First-principles data

Task: estimate the HSE06 on r²SCAN geometries result for an O atom (bonded to 2 In, 1 Ga and 1 Zn; 2.99 Å from the defect) at an O vacancy holding one H (charge +1; as H on metal; the missing O was bonded to 1 In, 1 Ga and 1 Zn; nearest metals Ga at 1.8 Å, In at 2.1 Å, Zn at 2.3 Å, Ga at 3.1 Å and In at 3.7 Å) in non-crystalline In–Ga–Zn oxide with [In]:[Ga]:[Zn] = 3:2:1 (remark: such values missed their lab check; a learned potential made the glass).
Answer: ¹⁷O quadrupolar coupling constant C_Q -2.62 MHz

Q: What does HSE06 on r²SCAN geometries give for an O atom (bonded to 3 In; 3.17 Å from the defect) at interstitial H (charge -1; as a hydroxyl; nearest metals Zn at 2.5 Å, Ga at 2.7 Å, In at 2.7 Å, Zn at 2.7 Å and In at 2.9 Å) in non-crystalline In–Ga–Zn oxide with [In]:[Ga]:[Zn] = 3:1:1 (remark: such values missed their lab check; a learned potential made the glass; it may ionize in a larger cell; metals trap two of the electrons, and in HSE06 such forms are almost never as stable as charge +1)?
A: The ¹⁷O quadrupolar coupling constant C_Q is 5.85 MHz.

Task: estimate the HSE06 on r²SCAN geometries result for an O atom (neighbours Zn at 1.86 Å (which has 2 O), Zn at 1.90 Å (4 O), Zn at 2.05 Å (4 O), Zn at 2.10 Å (4 O); 2.67 Å from the defect) at an O vacancy (charge 0; the missing O was bonded to 1 Ga and 3 Zn; nearest metals Zn at 1.4 Å, Ga at 1.7 Å, Zn at 2.5 Å, Zn at 2.7 Å and Zn at 2.8 Å) in amorphous Ga-Zn-O with Ga:Zn = 1:2 (remark: such values missed their lab check; a learned potential made the glass).
Answer: ¹⁷O quadrupolar coupling constant C_Q -2.66 MHz and quadrupolar asymmetry parameter ηQ 0.67

Q: What does HSE06 on r²SCAN geometries give for an O atom (bonded to 3 Ga; 2.45 Å from the defect) at interstitial H (charge -1; as H on metal; nearest metals Ga at 1.6 Å, Ga at 1.9 Å, Ga at 2.6 Å, Ga at 2.9 Å and Ga at 3.0 Å) in amorphous In-Ga oxide (In:Ga = 1:5) (remark: such values missed their lab check; a learned potential made the glass; usually not the lowest form at this charge)?
A: The ¹⁷O quadrupolar coupling constant C_Q is 6.48 MHz.

Task: estimate the HSE06 on r²SCAN geometries result for an O atom (bonded to 2 Ga and 1 Zn; 3.83 Å from the defect) at an O vacancy holding one H (charge +1; as H on metal; the missing O was bonded to 3 Ga; nearest metals Ga at 1.8 Å, Ga at 1.9 Å, Ga at 2.8 Å, Ga at 3.5 Å and Ga at 3.7 Å) in amorphous Ga-Zn-O with Ga:Zn = 2:1 (remark: such values missed their lab check; a learned potential made the glass; includes a lasting rearrangement of the glass).
Answer: ¹⁷O quadrupolar coupling constant C_Q 5.57 MHz

Task: estimate the LAK on r²SCAN geometries result for an O atom (bonded to 3 Ga; 3.42 Å from the defect) at interstitial H (charge -1; as a hydroxyl; nearest metals Ga at 2.4 Å, Ga at 2.4 Å, Ga at 2.5 Å, Ga at 3.0 Å and Ga at 3.2 Å) in amorphous Ga2O3 (remark: such values missed their lab check; a learned potential made the glass; metals trap two of the electrons).
Answer: ¹⁷O quadrupolar coupling constant C_Q 4.77 MHz

Task: estimate the LAK on r²SCAN geometries result for an O atom (bonded to 1 In and 3 Ga; to 1 In and 2 Ga without the defect; 3.87 Å from the defect) at an O vacancy (charge 0; the missing O was bonded to 1 In and 2 Ga; nearest metals In at 1.6 Å, Ga at 1.7 Å, Ga at 2.4 Å, Ga at 3.2 Å and Ga at 3.7 Å) in amorphous In-Ga-O with In:Ga = 1:2 (remark: such values missed their lab check; a learned potential made the glass).
Answer: ¹⁷O quadrupolar coupling constant C_Q 2.51 MHz

Task: estimate the r2SCAN result for an O atom (bonded to 2 Ga and 1 Zn; 2.66 Å from the defect) at an O vacancy holding two H (charge +2; as one H on metal and a hydroxyl; the missing O was bonded to 2 In, 1 Ga and 1 Zn; nearest metals Zn at 2.0 Å, In at 2.2 Å, In at 2.3 Å, Ga at 2.5 Å and In at 3.4 Å) in non-crystalline In–Ga–Zn oxide with [In]:[Ga]:[Zn] = 1:2:1 (remark: such values missed their lab check; a learned potential made the glass).
Answer: ¹⁷O quadrupolar coupling constant C_Q 4.61 MHz and quadrupolar asymmetry parameter ηQ 0.73

Q: What does r2SCAN give for an O atom (bonded to 1 In, 1 Ga and 2 Zn; 3.96 Å from the defect) at an O vacancy holding one H (charge +1; as H on metal; the missing O was bonded to 1 In, 1 Ga and 1 Zn; nearest metals Ga at 1.9 Å, In at 2.1 Å, Zn at 2.2 Å, Ga at 3.5 Å and Zn at 3.6 Å) in non-crystalline In–Ga–Zn oxide with [In]:[Ga]:[Zn] = 1:4:1 (remark: such values missed their lab check; a learned potential made the glass)?
A: The ¹⁷O quadrupolar coupling constant C_Q is -1.97 MHz and the quadrupolar asymmetry parameter ηQ is 0.62.

Q: What does r2SCAN give for an O atom (bonded to 1 Ga and 2 Zn; 2.89 Å from the defect) at an O vacancy holding two H (charge 0; as two H on metals; the missing O was bonded to 3 Ga; nearest metals Ga at 1.7 Å, Ga at 1.9 Å, Ga at 2.0 Å, Ga at 3.2 Å and Zn at 3.2 Å) in amorphous Ga-Zn oxide (Ga:Zn = 5:1) (remark: such values missed their lab check; a learned potential made the glass; includes a lasting rearrangement of the glass)?
A: The ¹⁷O quadrupolar coupling constant C_Q is 4.78 MHz and the quadrupolar asymmetry parameter ηQ is 0.81.

Task: estimate the r2SCAN result for an O atom (bonded to 3 In and 1 Zn; 3.34 Å from the defect) at an O vacancy (charge +2; the missing O was bonded to 4 In; nearest metals In at 1.8 Å, In at 2.4 Å, In at 2.9 Å, In at 3.0 Å and Zn at 3.2 Å) in amorphous In-Zn-O with In:Zn = 5:1 (remark: such values missed their lab check; a learned potential made the glass).
Answer: ¹⁷O quadrupolar coupling constant C_Q 2.88 MHz and quadrupolar asymmetry parameter ηQ 0.41

Task: estimate the HSE06 on r²SCAN geometries result for an O atom (bonded to 4 Zn; 3.97 Å from the defect) at interstitial H (charge -1; as a hydroxyl; nearest metals Zn at 2.3 Å, Zn at 2.5 Å, Zn at 2.8 Å, Zn at 3.0 Å and Zn at 3.4 Å) in amorphous Ga-Zn-O with Ga:Zn = 1:5 (remark: such values missed their lab check; a learned potential made the glass; metals trap two of the electrons, and in HSE06 such forms are almost never as stable as charge +1; includes a lasting rearrangement of the glass).
Answer: ¹⁷O quadrupolar coupling constant C_Q 1.78 MHz

Task: estimate the r2SCAN result for an O atom (bonded to 2 In and 1 Ga; 3.54 Å from the defect) at an O vacancy (charge +2; the missing O was bonded to 1 In and 2 Ga; nearest metals Ga at 2.1 Å, In at 2.2 Å, Ga at 2.6 Å, Ga at 2.8 Å and In at 3.6 Å) in amorphous In-Ga-O with In:Ga = 2:1 (remark: such values missed their lab check; a learned potential made the glass; includes a lasting rearrangement of the glass; the sign means little, as η is near 1).
Answer: ¹⁷O quadrupolar coupling constant C_Q -5.08 MHz and quadrupolar asymmetry parameter ηQ 0.98

Task: estimate the r2SCAN result for an O atom (bonded to 1 In and 2 Zn; to 1 In and 3 Zn without the defect; 2.59 Å from the defect) at an O vacancy holding two H (charge 0; as one H on metal and a hydroxyl; the missing O was bonded to 2 In and 1 Ga; nearest metals Ga at 1.9 Å, In at 2.3 Å, In at 2.5 Å, Zn at 3.2 Å and Zn at 3.8 Å) in non-crystalline In–Ga–Zn oxide with [In]:[Ga]:[Zn] = 5:1:6 (remark: such values missed their lab check; a learned potential made the glass; it may ionize in a larger cell; the sign means little, as η is near 1).
Answer: ¹⁷O quadrupolar coupling constant C_Q -3.95 MHz and quadrupolar asymmetry parameter ηQ 0.96

Task: estimate the LAK on r²SCAN geometries result for an O atom (bonded to 2 In and 2 Zn; to 1 In and 3 Zn without the defect; 2.81 Å from the defect) at an O vacancy holding one H (charge -1; as H on metal; the missing O was bonded to 1 In and 3 Zn; nearest metals Zn at 1.9 Å, Zn at 2.1 Å, Zn at 2.1 Å, In at 2.2 Å and Zn at 3.1 Å) in amorphous In-Zn oxide (In:Zn = 1:3) (remark: such values missed their lab check; a learned potential made the glass; it may ionize in a larger cell; metals trap two of the electrons, and in HSE06 such forms are almost never as stable as charge +1).
Answer: ¹⁷O quadrupolar coupling constant C_Q -2.94 MHz

Task: estimate the HSE06 on r²SCAN geometries result for an O atom (bonded to 2 In and 1 Ga; 2.74 Å from the defect) at an O vacancy holding one H (charge +1; as H on metal; the missing O was bonded to 2 In and 2 Zn; nearest metals Zn at 1.9 Å, In at 2.0 Å, Zn at 2.3 Å, In at 2.4 Å and Ga at 3.4 Å) in InGaZnO4 (amorphous, quench rate = 3 K/ps) (remark: such values missed their lab check; a learned potential made the glass; the sign means little, as η is near 1).
Answer: ¹⁷O quadrupolar coupling constant C_Q 3.49 MHz

Q: What does HSE06 on r²SCAN geometries give for an O atom (bonded to 2 Ga and 2 Zn; 3.09 Å from the defect) at interstitial H (charge -1; as H on metal; nearest metals Zn at 1.7 Å, Ga at 1.7 Å, Zn at 2.5 Å, Zn at 2.9 Å and Zn at 3.1 Å) in amorphous In-Ga-Zn oxide (In:Ga:Zn = 1:3:6) (remark: such values missed their lab check; a learned potential made the glass; usually not the lowest form at this charge)?
A: The ¹⁷O quadrupolar coupling constant C_Q is -3.50 MHz.

Task: estimate the LAK on r²SCAN geometries result for an O atom (bonded to 3 In and 1 Zn; 3.63 Å from the defect) at an O vacancy (charge 0; the missing O was bonded to 3 In and 1 Zn; nearest metals In at 1.7 Å, In at 2.2 Å, Zn at 2.3 Å, In at 2.7 Å and Zn at 3.4 Å) in amorphous In-Zn-O with In:Zn = 2:1 (remark: such values missed their lab check; a learned potential made the glass; it may ionize in a larger cell).
Answer: ¹⁷O quadrupolar coupling constant C_Q 3.49 MHz

Q: What does LAK on r²SCAN geometries give for an O atom (bonded to 1 In, 1 Ga and 1 Zn; 3.24 Å from the defect) at an O vacancy with one H 2.7 Å away (charge -1; as H on metal; the missing O was bonded to 1 In, 1 Ga and 1 Zn; the metals nearest to the vacant site are Zn at 1.8 Å, In at 1.8 Å, In at 2.8 Å, In at 2.9 Å and Ga at 3.1 Å) in amorphous In-Ga-Zn oxide (In:Ga:Zn = 4:2:3) (remark: such values missed their lab check; a learned potential made the glass; metals trap two of the electrons, and in HSE06 such forms are almost never as stable as charge +1)?
A: The ¹⁷O quadrupolar coupling constant C_Q is 3.75 MHz.

Q: What does HSE06 on r²SCAN geometries give for an O atom (bonded to 3 In and 1 Zn; 3.24 Å from the defect) at interstitial H (charge -1; as H on metal; nearest metals Zn at 1.9 Å, In at 1.9 Å, Zn at 2.1 Å, Zn at 2.2 Å and In at 3.4 Å) in non-crystalline In–Ga–Zn oxide with [In]:[Ga]:[Zn] = 2:1:3 (remark: such values missed their lab check; a learned potential made the glass; usually not the lowest form at this charge; includes a lasting rearrangement of the glass)?
A: The ¹⁷O quadrupolar coupling constant C_Q is -1.01 MHz.

Task: estimate the LAK on r²SCAN geometries result for an O atom (bonded to 2 In and 2 Zn; 3.67 Å from the defect) at interstitial H (charge -1; as a hydroxyl; nearest metals Zn at 2.6 Å, In at 2.8 Å, Ga at 2.8 Å, In at 2.8 Å and Zn at 2.9 Å) in amorphous In-Ga-Zn oxide (In:Ga:Zn = 3:1:2) (remark: such values missed their lab check; a learned potential made the glass; it may ionize in a larger cell; metals trap two of the electrons, and in HSE06 such forms are almost never as stable as charge +1).
Answer: ¹⁷O quadrupolar coupling constant C_Q -1.36 MHz

Q: What does HSE06 on r²SCAN geometries give for an O atom (bonded to 2 In and 1 Ga; to 3 In and 1 Ga without the defect; 1.68 Å from the defect) at interstitial H (charge -1; as a hydroxyl; nearest metals In at 2.4 Å, In at 2.5 Å, In at 2.7 Å, In at 2.9 Å and Ga at 3.2 Å) in non-crystalline In–Ga–Zn oxide with [In]:[Ga]:[Zn] = 10:1:1 (remark: such values missed their lab check; a learned potential made the glass; it may ionize in a larger cell; metals trap two of the electrons, and in HSE06 such forms are almost never as stable as charge +1; includes a lasting rearrangement of the glass)?
A: The ¹⁷O quadrupolar coupling constant C_Q is 4.42 MHz.

Task: estimate the LAK on r²SCAN geometries result for an O atom (bonded to 2 Ga and 1 Zn; 2.79 Å from the defect) at an O vacancy (charge +2; the missing O was bonded to 2 In and 1 Ga; nearest metals In at 2.3 Å, In at 2.3 Å, Ga at 3.2 Å, Ga at 3.3 Å and Ga at 3.3 Å) in non-crystalline In–Ga–Zn oxide with [In]:[Ga]:[Zn] = 1:1:2 (remark: such values missed their lab check; a learned potential made the glass; includes a lasting rearrangement of the glass).
Answer: ¹⁷O quadrupolar coupling constant C_Q 5.05 MHz

Task: estimate the r2SCAN result for an O atom (bonded to 1 In and 2 Ga; 3.29 Å from the defect) at an O vacancy (charge 0; the missing O was bonded to 1 In and 2 Ga; nearest metals In at 1.5 Å, Ga at 1.8 Å, Ga at 2.5 Å, Ga at 3.0 Å and Ga at 3.6 Å) in amorphous In-Ga oxide (In:Ga = 1:1) (remark: such values missed their lab check; a learned potential made the glass).
Answer: ¹⁷O quadrupolar coupling constant C_Q 6.11 MHz and quadrupolar asymmetry parameter ηQ 0.14

Task: estimate the r2SCAN result for an O atom (bonded to 2 Ga and 1 Zn; 2.88 Å from the defect) at an O vacancy holding one H (charge +1; as H on metal; the missing O was bonded to 1 Ga and 3 Zn; nearest metals Ga at 1.9 Å, Zn at 2.1 Å, Zn at 2.7 Å, Ga at 2.8 Å and Zn at 3.1 Å) in amorphous Ga-Zn oxide (Ga:Zn = 1:1) (remark: such values missed their lab check; a learned potential made the glass).
Answer: ¹⁷O quadrupolar coupling constant C_Q 5.78 MHz and quadrupolar asymmetry parameter ηQ 0.62

Q: What does r2SCAN give for an O atom (bonded to 1 In and 2 Ga at 1.82 to 2.38 Å) in non-crystalline In–Ga–Zn oxide with [In]:[Ga]:[Zn] = 2:3:1 (quenched, defect-free, sample ID 4) (remark: such values missed their lab check; a learned potential made the glass)?
A: The ¹⁷O quadrupolar coupling constant C_Q is 5.41 MHz and the quadrupolar asymmetry parameter ηQ is 0.47.

Task: estimate the HSE06 on r²SCAN geometries result for an O atom (bonded to 2 In and 1 Zn at 1.97 to 2.08 Å) in amorphous In-Zn-O with In:Zn = 1:1 (quenched, defect-free, sample ID 5) (remark: such values missed their lab check; a learned potential made the glass).
Answer: ¹⁷O quadrupolar coupling constant C_Q 2.86 MHz

Q: What does HSE06 on r²SCAN geometries give for an O atom (bonded to 3 In and 1 Zn; 3.99 Å from the defect) at interstitial H (charge -1; as H on metal; nearest metals Zn at 1.8 Å, In at 2.0 Å, In at 2.1 Å, Zn at 2.9 Å and Zn at 2.9 Å) in amorphous In-Zn-O with In:Zn = 1:2 (remark: such values missed their lab check; a learned potential made the glass; usually not the lowest form at this charge; includes a lasting rearrangement of the glass; the sign means little, as η is near 1)?
A: The ¹⁷O quadrupolar coupling constant C_Q is -2.79 MHz.

Task: estimate the r2SCAN result for an O atom (bonded to 1 In and 3 Zn; 2.97 Å from the defect) at an O vacancy holding two H (charge +2; as one H on metal and a hydroxyl; the missing O was bonded to 4 Zn; nearest metals Zn at 1.9 Å, Zn at 2.0 Å, Zn at 2.2 Å, Zn at 2.4 Å and Zn at 2.7 Å) in amorphous In-Zn-O with In:Zn = 1:5 (remark: such values missed their lab check; a learned potential made the glass; the sign means little, as η is near 1).
Answer: ¹⁷O quadrupolar coupling constant C_Q 2.29 MHz and quadrupolar asymmetry parameter ηQ 0.97

Q: What does r2SCAN give for an O atom (bonded to 1 Ga and 2 Zn; 3.04 Å from the defect) at an O vacancy with one H 2.2 Å away (charge -1; as H on metal; the missing O was bonded to 1 In and 3 Zn; the metals nearest to the vacant site are Zn at 1.5 Å, In at 1.9 Å, Zn at 2.4 Å, Zn at 2.5 Å and Zn at 3.7 Å) in non-crystalline In–Ga–Zn oxide with [In]:[Ga]:[Zn] = 2:1:2 (remark: such values missed their lab check; a learned potential made the glass; metals trap two of the electrons, and in HSE06 such forms are almost never as stable as charge +1)?
A: The ¹⁷O quadrupolar coupling constant C_Q is 4.70 MHz and the quadrupolar asymmetry parameter ηQ is 0.49.